First-principles data

Formula	Space group	System	Method	Remark	Result
monoclinic HfO2	P21/c	complex formed by a N interstitial defect and a Zr-for-Hf substitution, charge -1, on the O site with 3 Hf at 2.04 to 2.14 Å, atom: Zr with 7 O at 2.05 to 2.34 Å and 1 N at 2.22 Å, part of the defect	HSE06 ΔSCF on r²SCAN geometries	such values missed their lab check, which had only other elements	ΔEB(Zr 3d) relative to Zr_Hf (q = 0) -0.61 eV
amorphous SiO2 with an orthorhombic Hf0.5Zr0.5O2(100) overlayer	-	Zr atom (bonded to 7 O at 1.99 to 2.70 Å; 6.2 Å from the defect's centre; 1.3 Å into the orthorhombic Hf0.5Zr0.5O2 from the interface) at interstitial H (charge +1; 2.1 Å into the amorphous SiO2 from the interface) in a stack	PBEsol ΔSCF on HSE06 geometries	atoms' shifts narrowly missed their lab check; one small model of the interface; the alloy is an ordered stand-in	Zr 3d core-level shift vs. the average line in pristine orthorhombic Hf0.5Zr0.5O2 0.40 eV; Zr 3d shift, initial-state part, relative to the mean line inside the defect-free orthorhombic Hf0.5Zr0.5O2 0.25 eV; Zr 3d final-state shift relative to the mean line of the defect-free orthorhombic Hf0.5Zr0.5O2 interior 0.15 eV
monoclinic ZrO2	P21/c	complex formed by a missing O atom and a Mg-for-Zr substitution, charge -2, on the O site with 4 Zr at 2.15 to 2.27 Å, atom: Zr with 6 O at 2.09 to 2.22 Å, 2.1 Å from the defect	r²SCAN ΔSCF	such values missed their lab check, which had only other elements	change in zirconium 3d binding energy from its perfect-crystal value -1.43 eV; Zr 3d BE shift due to initial-state effects, relative to the perfect lattice -0.85 eV; ΔEB(Zr 3d) due to final-state effects (vs. the pristine host) -0.58 eV
TiN(001)/monoclinic ZrO2(010)/TiN(001) capacitor with excess oxygen (5.5 atoms/nm²)	-	Zr atom (bonded to 6 O at 2.02 to 2.27 Å and 1 Cl at 2.57 Å; bonded to the added Cl; 3.5 Å into the monoclinic ZrO2(010) from the electrode's outer plane) at interstitial Cl (2.3 Å into the monoclinic ZrO2(010) from the electrode's outer plane) in a stack	PBEsol ΔSCF on r²SCAN geometries	atoms' shifts narrowly missed their lab check; one small model of the interface; without the defect, a final state screened by an electron from the metal, up to 1 eV under the poorly screened one; a final state screened by an electron from the metal, up to 1 eV under the poorly screened one	Zr 3d CLS vs. the same atom with the defect absent 0.02 eV; Zr 3d binding-energy shift excluding final-state screening, vs. the same atom with no defect 0.11 eV; final-state (screening) contribution to the Zr 3d binding energy shift relative to the same atom in the defect-free structure -0.09 eV